Q: What does r²SCAN+rVV10 on rev-vdW-DF2 geometries give for an ordered monolayer of the alcohol C8H18O (R-OH → RO* + ½ H2, R = octyl) on bare Ir(111) (3.93 molecules per nm², 1 per cell) (remark: not checked against measurements)?
A: The bare-surface work function Φ0 is 5.64 eV.

Q: What does DFT-r2SCAN give for a Ga atom (bonded to 4 O; 2.96 Å from the defect) at interstitial H (charge -1; as H on metal; nearest metals Zn at 1.6 Å, Zn at 1.7 Å, Zn at 2.8 Å, Ga at 3.0 Å and Zn at 3.1 Å) in amorphous Ga-Zn oxide (Ga:Zn = 2:1) (remark: such values missed their lab check; a learned potential made the glass; usually not the lowest form at this charge)?
A: The C_Q (e²qQ/h) of ⁷¹Ga is 12.9 MHz and the quadrupole asymmetry parameter η is 0.32.

Q: What does r²SCAN ΔSCF on r²SCAN+rVV10 geometries give for a C atom (in C3H8N; bonded to 2 H, C and N) of the adsorbed product of the step Hf(NEtMe)4 → Hf(NEtMe)3* + NEtMe* on bare α-quartz SiO2(0001) surface closed by Si–O–Si bridges (surface coverage 0.70 nm⁻²) (remark: its lab check passed, but had no case like this; the product may have lower forms)?
A: The binding energy Eb of the carbon 1s level with respect to the vacuum level of the surface without adsorbates (calibrated to one measured line) is 291.60 eV.

Task: estimate the DFT-HSE06 result for the Ag_Zr defect in monoclinic zirconia (charge 0, spin 1/2, about C1 symmetry, nucleus: O with 3 Zr at 2.08 to 2.18 Å and 1 O at 2.36 Å, 2.36 Å from the atom with the most spin) (remark: a lower, rearranged state exists).
Answer: integrated p spin density inside the atomic PAW sphere 0.154 electrons

Q: What does DFT-PBEsol give for the band of the symmetric Hf-O stretch of OH bonded to two Hf (mixed with the symmetric Hf-O stretch of O bonded to two Hf; 3 modes per cell) at the reacting site before the step (O)2HfCl2* + H2O → (O)2HfCl(OH)* + HCl (earlier: HfCl4 binds at O-H and loses Cl as HCl, then the grafted group loses Cl as HCl to another O-H) on hydroxylated m-HfO2(-111) with 2.3 terminal and 2.3 bridging OH groups per nm² (supercell cross-section 1.3 nm²) (remark: not checked against measurements; less sure, as it couples to atoms that were held; rough, from few k-points)?
A: The IIR per cell (in-plane, x + y) is 160 km/mol.

Q: What does DFT-r2SCAN give for a Ga atom (bonded to 4 O; 2.47 Å from the defect) at interstitial H (charge -1; as H on metal; nearest metals Ga at 1.6 Å, Ga at 1.6 Å, Ga at 2.5 Å, Ga at 3.1 Å and Ga at 3.3 Å) in amorphous InGaZnO_x (In/Ga/Zn molar ratio 1/4/1) (remark: such values missed their lab check; a learned potential made the glass; usually not the lowest form at this charge; includes a lasting rearrangement of the glass)?
A: The C_Q (e²qQ/h) of ⁷¹Ga is -14.7 MHz and the quadrupole asymmetry parameter η is 0.23.

Q: What does optB88-vdW//rev-vdW-DF2 give for H loss from SiH3Cl* to give SiH2Cl* and H* on the Si-terminated (112) facet of tetragonal-phase WSi2 already carrying 12.1 F adatoms per nm² (cell cross-section 1.24 nm^2) (remark: not checked against measurements; the surface itself rearranges; an adsorbed state may be short-lived; the layer rearranges into a higher form than its reference, and a lower one may exist; the layer has a lower arrangement that the search missed; the search may have missed a lower arrangement of the layer; may include a further rebuilding of the surface)?
A: The reaction energy relative to isolated adsorbed species, without coadsorbate interactions is -0.45 eV.

Q: What does HISS give for the Se_C defect in diamond (carbon) (overall spin moment 0 μB when the defect charge is 0, 1 μB when it is -1, metastable arrangement when it is 0) (remark: such values missed their lab check)?
A: The emission linewidth at 0 K for hole capture by the -1 charge state is 0.45 eV.

Q: What does r²SCAN-D4//ωB97X-D3(BJ) give for the abstraction reaction CH3 + Mo(N(CH3)2)4 → Mo(CH3NCH2)(N(CH3)2)3 + CH4 (gas phase) (remark: the same calculation in ωB97M-V missed its lab check on transition metals' reaction enthalpies)?
A: The ΔrH(298 K) is -152.6 kJ/mol.

Q: What does rev-vdW-DF2 give for Co(CH2CHCH) adsorbed on Co/Si-terminated CoSi2(110) (remark: some starts fell apart, so it may be short-lived)?
A: The longest C–C bond in the adsorbed species is 1.51 Å.

Task: estimate the DFT-PBEsol result for a 5-atom Fe cluster on bare RuO2(110) (lowest heaped or upright form) (remark: the slab's magnetism may be an artefact).
Answer: shortest Fe-Fe distance in the cluster 2.30 Å, closest contact with a surface O atom 1.85 Å, net atomic charge summed over the cluster, Bader method 2.42 e, Hirshfeld-partitioned net spin moment on the supported cluster 13.5 μB and E_adh (vs. isolated cluster at its as-adsorbed geometry, positive if bound) 10.85 eV

Task: estimate the HSE06 on r²SCAN geometries result for an In atom (bonded to 5 O; 2.28 Å from the defect) at an O vacancy (charge +2; the missing O was bonded to 4 In and 1 Zn; nearest metals In at 2.3 Å, In at 2.3 Å, Zn at 2.4 Å, In at 2.4 Å and In at 2.5 Å) in amorphous indium-zinc oxide (2:1 In:Zn) (remark: such values missed their lab check, which had only other elements; a learned potential made the glass).
Answer: ¹¹⁵In quadrupolar coupling constant C_Q 124 MHz